Calculated properties

NaLiTe (P42/mmc) | RS-DDH | calculated lowest direct bandgap 3.714 eV
Au2Al2Se3Te (C2), at p = 6 GPa | HSE06 | calculated lowest direct bandgap 2.219 eV
SrMg2TeO6 (R-3), at p = 2.5 GPa | PBEsol | calculated lowest direct bandgap 3.563 eV
ordered AlP0.5Sb0.5 (Pmc21), +2.4% axial strain along [001] at fixed cross-section | HISS | calculated lowest direct bandgap 1.754 eV
NaInZrF6 (P312), in the unit cell of NaInTiF6 | HISS | calculated lowest direct bandgap 5.765 eV
Li2CdSnS4 (I-42m), under biaxial strain of -3% in the (001) plane | HSE06 | calculated lowest direct bandgap 3.057 eV; vs measured: unstrained Li2CdSnS4 (orthorhombic, Pmn21): band gap 3.26 eV
CdTlPSe (R3m), in the unit cell of CdInPSe | r2SCAN (remark: doubtful: the gap is so narrow that the bands may be crossed or inverted) | calculated lowest direct bandgap 0.116 eV
CdHg6S7 (R3m) | HISS | calculated lowest direct bandgap 0.975 eV | hole effective mass mh* harmonically averaged over directions 0.236 m_e
AlBN2 (R3m), at 6 GPa | AM05 | calculated lowest direct bandgap 3.610 eV
ScOCl (Pmmn) | HSE06+D3(BJ) | calculated lowest direct bandgap 6.013 eV
Ba2LaNbO6 (C2/m), +2% uniaxial strain along [100] | LC-ωPBE | calculated lowest direct bandgap 10.11 eV | energy relative to the unstrained structure 3.193 meV per atom | uniaxial stress σ (positive in tension) 3.158 GPa
AlB2PAs2 (Imm2) | TASK | calculated lowest direct bandgap 2.021 eV
B3 AlAs, under biaxial strain of +1% in the (111) plane | TASK | calculated lowest direct bandgap 3.507 eV; vs measured: unstrained AlAs (zincblende, F-43m): smallest direct gap 3.14 eV (300 K, transmission)
ordered Rb0.5Li0.5Cl (P4/nmm), +2.4% strain applied along the [001] axis | DD-r2SCANH+SOC | calculated lowest direct bandgap 8.605 eV
In4SSeTe4 (Pm) | LAK | calculated lowest direct bandgap 0.286 eV
Ba2GaVO6 (Fm-3m) | LDA | calculated lowest direct bandgap 1.645 eV
MgCd3S3Se (P3m1), under biaxial strain of -2.4% in the (0001) plane | TASK | calculated lowest direct bandgap 2.450 eV
ordered BeSe0.25Te0.75 (P-4m2) | TASK | calculated lowest direct bandgap 3.065 eV
BSeCl (Amm2), +2% strain applied along the [010] axis | r2SCAN+rVV10 | calculated lowest direct bandgap 2.282 eV
In2BP3 (I-4m2), -1.5% equibiaxial strain in (001), other strain components zero | HSE06 | calculated lowest direct bandgap 1.096 eV
Cd3BeSeTe3 (Pmm2), in the unit cell of Hg3BeSeTe3 | HSE06 | calculated lowest direct bandgap 1.776 eV
MgOCl (C2/m) | HSE06+D3 | calculated lowest direct bandgap 5.364 eV
2H-Si0.5Ge0.5 | RS-DDH | calculated lowest direct bandgap 0.914 eV
fluorite CaF2, Immm starting geometry | B3PW91 | calculated lowest direct bandgap 9.985 eV; vs measured: smallest direct gap 11.7 eV (fluorite, single crystal, Γ15-Γ1 interband transition, above exciton peak, reflection spectra)
CaMgS2 (P4/mmm), under biaxial strain of +2.4% in the (001) plane | HSE06 | calculated lowest direct bandgap 3.058 eV | energy relative to the unstrained structure 10.23 meV per atom | mean in-plane normal stress in the tension-positive convention 3.186 GPa
AlInGa2S4Se2 (P1), +2.4% strain applied along the [010] axis | DD-RSH-CAM | calculated lowest direct bandgap 2.241 eV
Pb2SnZnSe4 (Pm), in the unit cell of Pb2SnZnS4 | PBEsol | calculated lowest direct bandgap 0.964 eV
Cd2Zn2S3Se (Cmm2) | HSE06 | calculated lowest direct bandgap 2.275 eV
Sn2Pb3Se2Te3 (R3m), -2.4% uniaxial strain along [1-100] | TASK | calculated lowest direct bandgap 0.976 eV
NBrCl (P-1), +0.8% biaxial strain in the (100) plane | r2SCAN+D3(BJ) | calculated lowest direct bandgap 2.122 eV
ordered Ge0.5Si0.5O2 (Cmmm), [001], [100] shear strain component = +1.5% | PBEsol0 | calculated lowest direct bandgap 5.949 eV
Li2Ga2S3Se (C2) | HISS | calculated lowest direct bandgap 4.529 eV | hole effective mass mh* harmonically averaged over directions 0.577 m_e | modulus of rigidity (Hill average) 24.74 GPa | Young's modulus (Voigt–Reuss–Hill average) 63.51 GPa | Voigt-Reuss-Hill Poisson ratio ν_VRH 0.284 | longitudinal sound velocity vl (polycrystalline) 4.963 km/s